[rev-vdW-DF2//r2SCAN+rVV10] H-covered Al0.25Ga0.75N(000-1), reaction Mg(C5H5)2(g) + H* → MgC5H5* + C5H6(g) (exchange with a surface group; the molecule's C atom bonds to the surface group's H atom, and the rest of the molecule stays on the surface) at a surface N atom, H on three top atoms in four, 1.04 nm² cell (remark: not checked against measurements; crowded by its periodic images; includes a rearrangement after desorption; one random arrangement of the alloy): overall barrier (largest rise from any state to a later one, desorption included) = 1.30 eV
[BEEF-vdW on rescaled rev-vdW-DF2 geometries] B out-diffusion at the Si-terminated C54-TiSi₂(111) surface, axes a < b < c, 1.5 B atoms/nm², from its most stable site 2.15 to 4.3 Å deep to that up to 2.15 Å deep (remark: not checked against measurements; the clean surface is partly reconstructed): overall barrier (without zero-point energy) = 1.08 eV
[rev-vdW-DF2//r2SCAN+rVV10] Cl-covered Si(001)-2×1, reaction Si2H6(g) + Cl* → SiH3* + SiH3Cl(g) (exchange with a surface group; the two bonds swap partners) at a surface Si atom, 2.36 nm² surface cell (remark: not checked against measurements; includes a rearrangement after desorption): overall barrier (largest rise from any state to a later one, desorption included) = 2.27 eV
[BEEF-vdW on rescaled rev-vdW-DF2 geometries] outward migration of carbon at the Co/Si-terminated (100) surface of CoSi, carbon at 1.3 atoms per nm², moving from its lowest energy minimum at depths of 2.15 to 4.3 Å to its lowest at depths up to 2.15 Å (remark: not checked against measurements): overall barrier (without zero-point energy) = 0.31 eV